First-principles data

1. monoclinic intermetallic TaWAl2 in Pm: r²SCAN shortest Al–Al distance 2.67 Å, nearest-neighbour Ta–Al distance 2.67 Å, nearest-neighbour W–Al distance 2.68 Å